We ran PET-OMat-S (machine-learned potential) on Sc3CuAl2 in P4/mmm and found that its shear modulus (Hill average) is 44.64 GPa, its Young's modulus (Hill average) is 112.8 GPa, its elastic constant C11 is 115.2 GPa, its elastic constant C12 is 54.19 GPa, its elastic constant C13 is 68.71 GPa and its elastic constant C33 is 99.45 GPa.